Calculated properties

According to PBEsol, LaNaO₆Zr₂ (P4/mmm) (keeping the NaLaPb₂O₆ lattice) has a theoretical Eg^dir of 3.203 eV.
According to HSE06, Cu₄NbTi₄W₃ (Pmm2) has a density of states within about 0.4 eV of the Fermi energy of 0.515 states/eV per atom.